Simulation summary

La1 Se2 Tl1 [R3̄m, no. 166] by r2SCAN+rVV10 -> me* in the ab plane 1.0 m0, electron effective mass me* along the c direction 2.1 m0